Within r2SCAN+rVV10, a surface Ti atom (bonded to 5 N, and to O of the adsorbate; 0.5 Å above the adsorbate-free surface's top heavy atom) beside the adsorbed product of the step RuO4 → RuO3* + O* on bare TiN (100) substrate (coverage 0.86 per nm²) (remark: may be in another magnetic state; the product may have lower forms) is found to have a length of the shortest titanium–nitrogen bond of 2.18 Å, a Ti-N bond length (max) of 2.65 Å and a Ti–O(ads) bond length of 1.63 Å.